formula & system & theory & remark & net spin on all the Bi atoms [electrons] & net spin on all the Si atoms [electrons] \\
\hline
Si & substitutional Bi atom, q = 0, S = 1/2, approximately T$_d$ symmetry & hybrid DFT (HSE06) & the cell is far too small for this state & 0.01 & 0.99 \\